Calculated properties

| compound | system | method | remark | result |
|---|---|---|---|---|
| bare α-Al2O3(0001) | etch step CH2F2(g) → CH2F (on 1 O) + F (on 1 Al) (CH2F2 breaking its C-F bond), 1.37 nm² cell | r2SCAN+rVV10 | - | scissile F–C bond length in the transition structure 2.07 Å; ν_imag(TS) (lower bound) 204 cm^-1 |
| bare rutile TiO2(110) | etch step CF4(g) → CF3 (on 1 O and 1 Ti) + F (on 1 Ti) (CF4 breaking its C-F bond), 1.15 nm² cell | r2SCAN+rVV10 | sensitive to the slab's thickness | F-C separation at the saddle point (bond broken in the reaction) 2.22 Å; lower bound on ν‡, the imaginary frequency at the saddle point 248 cm^-1 |
| bare amorphous InGaZnO4 | etch step COF2(g) → COF (on 1 Ga and 1 O) + F (on 2 Zn) (COF2 breaking its C-F bond), 1.16 nm² cell | r2SCAN+rVV10 | one patch of a glass that a learned potential made; the saddle covers only a later part of the step | scissile F–C bond length in the transition structure 1.46 Å |